## amorphous Al2O3 with 7.2 OH groups/nm², C atom (in a molecule with no bond to the surface; bonded to H, 2 C and Hf; one of 10 alike) of intact adsorbed HfCp2Me2, at a coverage of 0.90/nm²
PBEsol ΔSCF on r2SCAN+rVV10 geometries results
remark: not checked against measurements; one small patch, and a learned potential made the glass; the surface is metastable, as it has a lower form
core-level C 1s binding-energy shift (relative to C bonded to H, 2 C and Hf in gaseous HfCp2Me2): -0.92 eV

## orthorhombic HfO2 (Pca2_1, orthorhombic), Ti_Hf–C_O complex, charge -1, spin 1/2, on the O site with 3 Hf at a mean 2.10 Å, about C1 symmetry, nucleus: O with 3 Hf at 2.04 to 2.14 Å, 2.73 Å from the atom with the most spin
DD-PBE0 on HSE06 geometries results
remark: this charge is never the stable one; the electron may be partly the host's own
¹⁷O isotropic hyperfine coupling constant: -16.8 MHz
anisotropic ¹⁷O hyperfine coupling constant b (A∥ = a + 2b): -6.10 MHz
e²qQ/h for ¹⁷O: 1.72 MHz
net spin within the atom's Voronoi cell: 0.040 electrons

## SiMe2(NMe2)2 adsorbed on α-cristobalite SiO2(101) with 4.9 F per nm², intact molecule, surface coverage 0.61 nm^-2
ωB97M-V//r2SCAN+rVV10 results
remark: not checked against measurements
adsorbate binding energy Eb (more negative = stronger binding): -0.67 eV

## the reaction AlH2(Cp)* → AlH(Cp)* + H* on Al-terminated Ni2Al3(10-11)
r2SCAN+rVV10//rev-vdW-DF2 results
remark: the same calculation in rev-vdW-DF2 missed its lab check
apparent activation energy relative to the gas-phase reactant: -1.94 eV

## bulk crystalline CaF2 (Fm-3m), etch reaction CaF2(s) + 2 HBr(g) → CaBr2(g) + 2 HF(g)
rev-vdW-DF2//r2SCAN+rVV10 results
remark: only r2SCAN+rVV10 has a lab check's verdict
ΔE_rxn per atom removed (overall reaction): 3.71 eV

## OZn, Si_Zn–Ag_Zn complex, charge +1, C1 symmetry, local vibrational mode: the highest of 5, mainly a stretch of O-Si
PBEsol at r2SCAN's lattice results
remark: its lab check passed, but had no case like this
harmonic frequency: 876 cm^-1

## clean RuAl(110) slab, etch step CH3Cl(g) → CH3 (on 1 Al and 2 Ru) + Cl (on 2 Ru) (CH3Cl breaking its C-Cl bond), cell area 1.00 nm²
transition-state theory on rev-vdW-DF2//r2SCAN+rVV10 results
remark: not checked against measurements; its electronic state is in doubt; r2SCAN+rVV10's magnetism here may be an artefact
log10 of the reaction rate per free site (s⁻¹) from the gas at 1 Torr and 250 °C: 3.2
log10 of the reaction rate per free site (s⁻¹) from the gas at 1 Torr and 600 °C: 3.6
log10 of the kinetic constant in s⁻¹ for the adsorbed molecule passing over the barrier at 25 °C: 2.8
log10 of the kinetic constant in s⁻¹ for the adsorbed molecule passing over the barrier at 250 °C: 7.5
log10 of the kinetic constant in s⁻¹ for the adsorbed molecule passing over the barrier at 600 °C: 10.2

## polar orthorhombic (Pca21) ZrO2, (101) film at +2% biaxial strain, uniform polarization reversal with the polar and spacer layers swapping roles
LDA results
remark: the same calculation in r2SCAN+rVV10 missed its lab check; real films switch at far lower fields
homogeneous-switching coercive field from the path's steepest slope, forward: 7.9 MV/cm
Ec (intrinsic, max. path slope, backward): 7.8 MV/cm

## amorphous Ga-Zn oxide (Ga:Zn = 5:1), O atom (bonded to 3 Ga and 1 Zn; to 2 Ga and 1 Zn without the defect; 3.37 Å from the defect) at interstitial H (charge +1; as a hydroxyl; nearest metals Ga at 2.3 Å, Ga at 2.8 Å, Ga at 2.9 Å, Zn at 2.9 Å and Ga at 3.1 Å)
r2SCAN results
remark: not checked against measurements; a learned potential made the glass; without the cell's charged background, about 0.2 eV higher per unit of positive charge; with the core hole its sign may differ
initial-state chemical shift of the O 1s binding energy from its mean in the defect-free film: -0.13 eV
initial-state O 1s core-level binding energy shift relative to the same atom in the defect-free structure: 0.19 eV

## gas-phase ion-pair formation e⁻ + GeCl3(NMe2) → GeCl3⁻ + NMe2⁺ (rearranged) + e⁻
CCSD(T)//ωB97X-D3(BJ) results
remark: not checked against measurements
Eth (thermochemical, 0 K): 5.14 eV

## bare Rh(111), ordered monolayer of the thiol C6H5F9S (R-SH → RS* + ½ H2, R = 1H,1H,2H,2H-perfluorohexyl), 3.22 molecules per nm², 2 per cell
rev-vdW-DF2 results
remark: this kind of calculation missed its lab check; such tilts were far too large
mean polar angle of the tail axes w.r.t. the surface normal: 44.5 deg

## a 4-atom Fe cluster on Cu(100), lowest form found, unreacted with the surface
RPBE results
remark: the same calculation in r2SCAN+rVV10 missed its lab check
energy gain per atom on clustering of isolated adatoms (positive if clustering is favorable): 0.77 eV
energy required to detach a single atom from the cluster onto the bare surface as an isolated adatom: 1.23 eV
ΔE per atom relative to bulk metal: 1.01 eV
Eb = (E_slab + n E_atom − E_cluster/slab)/n: 3.26 eV
binding energy relative to separate adsorbed clusters of 2 and 2 atoms (positive if bound): 1.29 eV

## amorphous Ti48Al12N40, melt-quenched, atoms at rest
LDA + Kubo-Greenwood on PBEsol geometries results
remark: the same calculation in r2SCAN missed its lab check on glasses; a learned potential made the glass
electrical resistivity in the T → 0 limit: 228 uOhm cm

## a-GaZnO (Ga:Zn = 1:1), O atom (bonded to 2 Ga and 2 Zn; to 2 Ga and 1 Zn without the defect; 3.65 Å from the defect) at an O vacancy (charge +2; the missing O was bonded to 1 Ga and 3 Zn; nearest metals Ga at 2.2 Å, Zn at 2.7 Å, Zn at 2.8 Å, Zn at 2.8 Å and Zn at 3.1 Å)
LAK on r2SCAN geometries results
remark: such values missed their lab check; a learned potential made the glass; includes a lasting rearrangement of the glass
¹⁷O quadrupolar coupling constant C_Q: 2.24 MHz

## Si–N bond cleavage in Si(CH3)(OH)2-NHSiH3 (a cluster model of SiCN) by aqueous F⁻ in the presence of NH4⁺, 1 M pre-complexed etchant, +3 explicit H2O, associative route
ωB97M-V/SMD//B3LYP-D4 results
remark: this method missed its lab check; ωB97M-V's Si-N barriers are far below those from measured etch rates
gas-phase electronic energy term in the Gibbs free energy barrier ΔG‡ at 25 °C: -33.6 kJ/mol
implicit solvation contribution to the free energy barrier at 25 °C: 28.5 kJ/mol
contribution of the zero-point energy change to the free energy of activation at 25 °C: 5.6 kJ/mol
thermal enthalpy correction to ΔG‡ (excluding ZPE) at 25 °C: -2.8 kJ/mol
-TΔS term in the Gibbs free energy barrier at 25 °C: 61.9 kJ/mol

## conversion of cyclo[CH(SiH3)CHCHCHCH](ads) to Cp(ads) and SiH3(ads) on HfSi(210) terminated by silicon (cell setting b < c < a)
harmonic transition-state theory on RPBE//rev-vdW-DF2 results
base-10 logarithm of the forward reaction rate constant in s⁻¹ at 200 °C: 9.2
base-10 logarithm of the forward reaction rate constant in s⁻¹ at 300 °C: 9.9
base-10 logarithm of the forward reaction rate constant in s⁻¹ at 400 °C: 10.5
lg(k_rev/s⁻¹) at 300 °C, site-normalised, unit coverages: 4.4
reactive sticking coefficient at 300 °C (log10): -3.7

## amorphous mixed oxide of indium, gallium and zinc in the atomic proportions 1:4:1, O atom (neighbours Ga at 1.84 Å (which has 4 O), Ga at 1.86 Å (4 O), Zn at 2.01 Å (4 O); 2.18 Å from the defect) at an O vacancy (charge +2; the missing O was bonded to 2 Ga and 1 Zn; nearest metals Ga at 2.0 Å, Ga at 2.3 Å, Ga at 2.6 Å, Zn at 2.7 Å and In at 3.4 Å), 1 eV broadening applied, energy calibrant: measured ZnO peak
r2SCAN with half a core hole results
remark: such values missed their lab check; a learned potential made the glass; includes a lasting rearrangement of the glass
O K-edge onset energy (σ = 0.25 Mb): 532.45 eV
O K-edge XAS centroid (528–548 eV): 539.21 eV
energy of the 1st of 2 peaks in the oxygen K-edge X-ray absorption spectrum: 535.3 eV
O K-edge XAS peak position (peak 2 of 2): 538.4 eV

## W-for-Si substitution at the CSL interface of tetragonal MoSi2(110) and TiN(111) (Ti-terminated), on the most open Si position, 1 solute per 0.71 nm², 4:9 surface-cell ratio, 0.1° in-plane rotation, TiN under 0.9% and 0.6% strain
r2SCAN results
remark: not checked against measurements; an idealized interface, with no sites tried inside the TiN
segregation energy relative to a substitutional site in bulk MoSi2 (negative = favorable segregation): -1.91 eV

## Nb2O5 glass, one triplet O2 molecule, at one cell's bottleneck, in a ring of 8 Nb and 8 O atoms, centred 1.94 Å from the nearest atom of the undisturbed glass, closest contact O to O 2.37 Å
rev-vdW-DF2 on r2SCAN+rVV10 geometries results
remark: not checked against measurements; a learned potential made the glass; bonds of the glass change; the search can miss sites where the gas takes an electron or reacts; a lower path may be missing; counted from a lower form of the glass
diffusion barrier (highest point on the lowest-barrier path through the glass, relative to the lowest-energy site): 1.95 eV

## NiAl (Pm-3m), under a constant hydrostatic tension of 2 GPa, in shear on (110) along [001], other stresses relaxed, stress and strain counted from the hydrostatic state
RPBE results
remark: not checked against measurements; in r2SCAN an instability sets in before the peak
τ_ideal (true shear stress, first peak): 13.9 GPa
engineering shear strain γm corresponding to the stress maximum: 24.5 %

## β-Ga2O3 (C2/m), Fe on Ga's site next to Sn on Ga's site, charge +1, spin 5/2, on the Ga site with 6 O at a mean 2.00 Å and the Ga site with 6 O at a mean 2.00 Å, about C1 symmetry, nucleus: O with 2 Ga at 1.84 Å and 1 Fe at 1.93 Å, 1.93 Å from the atom with the most spin
HSE06 results
¹⁷O isotropic hyperfine coupling constant: -16.3 MHz
anisotropic ¹⁷O hyperfine coupling constant b (A∥ = a + 2b): -1.98 MHz
e²qQ/h for ¹⁷O: 5.73 MHz
EFG asymmetry (Vxx − Vyy)/Vzz: 0.18
net spin within the atom's Voronoi cell: 0.125 electrons
PAW-sphere s spin population of the atom: 0.010 electrons

## the gas-phase protolysis TaH2(NH2)Cp2 + NH3 → TaH(NH2)2Cp2 + H2
transition-state theory with Eckart tunneling on ωB97M-V//ωB97X-D3(BJ) results
remark: this method missed its lab check on rates
common logarithm of the high-pressure limiting rate coefficient in cm³ molecule⁻¹ s⁻¹ at 100 °C: -30.9
common logarithm of the high-pressure limiting rate coefficient in cm³ molecule⁻¹ s⁻¹ at 200 °C: -27.1
common logarithm of the high-pressure limiting rate coefficient in cm³ molecule⁻¹ s⁻¹ at 300 °C: -24.6
common logarithm of the high-pressure limiting rate coefficient in cm³ molecule⁻¹ s⁻¹ at 400 °C: -22.8

## HfZrO4 (Pc), Ta on Hf's site, net spin 0 μB at charge -3 and 1 μB at charge -4
DD-r2SCAN results
remark: the host also self-traps holes; such values missed their lab check
luminescence band width at 0 K for capture of a hole by the defect with charge -4: 0.40 eV

## N2O(ads) → NO(ads) + N(ads) on Ru(0001) at a CH2CHCHCH2 precoverage of 2.0 nm⁻², A = 1.02 nm²
optB88-vdW//rev-vdW-DF2 results
remark: the same calculation in rev-vdW-DF2 missed its lab check on clean surfaces' barriers
forward activation barrier from the adsorbed reactant: 0.11 eV
reverse activation barrier from the separately adsorbed products: 2.14 eV
apparent activation energy relative to the gas-phase reactant: -1.38 eV

## hydrogenated amorphous silicon, with 10% H (modelled as H12Si108), reaction Si-Si + HCl → Si-Cl + H-Si of one molecule with one Si-Si bond, at one 2.43 Å bond picked for a low product, with the attacked Si bonded to 4 Si, and the leaving Si to 4 Si at angles of 62°, 91° and 119° to the bond, in the product
r2SCAN+rVV10 results
remark: a learned potential made the glass; the molecule falls apart with no barrier
distance between the attacked and leaving Si atoms: 3.48 Å
distance from the molecule-derived Cl to the attacked Si site: 2.10 Å
Cl(molecule)–H(transferred) distance: 5.62 Å
distance between the leaving-group silicon and the transferring hydrogen: 1.50 Å

## diffusion of the pair of substitutional Ru and a vacancy on Al sites in bulk CsCl-type RhAl
r2SCAN results
remark: not checked against measurements; not relaxed in its magnetic state; a lower path may exist
Em: 3.14 eV

## amorphous mixed oxide of indium, gallium and zinc in the atomic proportions 5:1:3, Zn atom (bonded to 4 O at 1.96 to 2.05 Å), quenched structure 6, no defects
LAK on r2SCAN geometries results
remark: such values missed their lab check; a learned potential made the glass
electric quadrupole interaction constant C_Q(⁶⁷Zn): -20.8 MHz

## zircon-type HfO4Si, Y_Hf–P_Si complex, minimum-energy configuration at every charge state
HSE06 results
remark: not checked against measurements
hydrostatic strain-induced shift in formation energy for charge state q = 0 at ΔV/V = -1.5%: 145 meV
hydrostatic strain-induced shift in formation energy for charge state q = 0 at ΔV/V = +1.5%: -146 meV
E_form(ε_biax = -2%) − E_form(ε_biax = 0), (001) plane, q = 0: 361 meV
E_form(ε_biax = +2%) − E_form(ε_biax = 0), (001) plane, q = 0: -362 meV
formation energy at -1% strain under [100] uniaxial stress relative to the unstrained crystal, charge state 0, energetically most favourable orientation: 85 meV
formation energy at +1% strain under [100] uniaxial stress relative to the unstrained crystal, charge state 0, energetically most favourable orientation: -87 meV

## alpha-quartz GeO2 (P3_121, trigonal), Hf_Ge–Al_Ge complex, charge 0, spin 1/2, about C1 symmetry, nucleus: Ge with 4 O at 1.73 to 1.75 Å, 3.62 Å from the atom with the most spin
r2SCAN on HSE06 geometries results
remark: HSE06, which gave the structure, may spread the hole too far
net spin within the atom's Voronoi cell: -0.003 electrons

## Y on Zr's site in amorphous Ru50Zr50, mean over sites
RPBE on r2SCAN geometries results
remark: not checked against measurements; a learned potential made the glass; only 1 site gave a value
substitution energy relative to bulk Y and bulk Zr: 0.50 eV

## reaction cyclo[CH2CH2CH2CHCHCH]* → chd* + H* on Si/Ti-terminated Ti5Si3(0001), chd: 1,3-cyclohexadiene
RPBE//rev-vdW-DF2 results
remark: not checked against measurements; the program warned about an electronic state
reaction energy with each species adsorbed separately: -0.76 eV

## gas-phase ligand-exchange reaction ZrH3F + SiH4 → ZrH4 + SiH3F
PBE0-D3(BJ)//ωB97X-D3(BJ) results
remark: not checked against measurements
enthalpy of reaction at 298 K: 130.2 kJ/mol